Computed values

crystal; space group; case; functional; calculated bandgap energy [eV]
monoclinic ordered In0.25Ga0.5Al0.25As; Cm, no. 8; lattice fixed to that of InGa2AlP4; HSE03; 1.39